| Crystal | Space group | Case | Functional | Mean atomic volume of the crystalline phase from first-principles MD at 1500 K [Å3/atom] |
|---|---|---|---|---|
| La2YThN4 | P2/m | temperature: 1500, phases: crystal | r2SCAN | 18.04 |